- germanium, F_i–V_Ge, at the measured lattice, charge -1, spin 1, about Cs symmetry, nucleus: Ge with 4 Ge at 2.45 to 2.47 Å, 4.17 Å from the atom with the most spin, mean of 2 alike: PBEsol on HSE06 geometries (remark: the ground state is unsure; probably depends on the cell's size; not a gapped ground state in this method; the isotropic part lacks core polarization) isotropic hyperfine coupling A_iso of the ⁷³Ge nucleus -6.21 MHz, ⁷³Ge dipolar hyperfine constant T (A∥ = a_iso + 2T) -0.81 MHz